First-principles data

crystal	symmetry	expt.	functional	remark	result
Ni3P-type Ta<sub>3</sub>Ge	-	-	the RPA on a reaction (on r2SCAN's orbitals, with some energies from r2SCAN)	from its rivals	energy given off on taking up N2 by the RPA 5.37 eV per molecule
AlMgLiH<sub>6</sub>	P321	formation enthalpy -186.4 kJ/mol	DFT-r2SCAN	-	formation energy -0.25 eV/atom
spinel Fe<sub>2</sub>CoO<sub>4</sub>	-	-	DFT-HSE06	-	volume 10.7 Å³/atom
RbTe<sub>4</sub>	Pbcm	-	DFT-HSE06	-	calculated band gap 0.85 eV
hexagonal Nb<sub>5</sub>Si<sub>3</sub>(0001) slab	-	-	DFT-r2SCAN	-	work function 3.61 eV
Mg<sub>2</sub>ThSi<sub>2</sub>	P4/mmm	-	DFT-r2SCAN	-	bulk modulus 85 GPa
OsLi<sub>6</sub>N<sub>4</sub>	P4<sub>2</sub>/nmc	-	PBEsol+DMFT at 600 K, paramagnetic	-	instantaneous local moment by DMFT 1.776 μB; lasting local moment by DMFT 0.87 μB; paramagnet's gap by DMFT 0.0 eV
Mn2FeTaO6	R3	-	DFT-HSE06	-	formation energy -2.26 eV/atom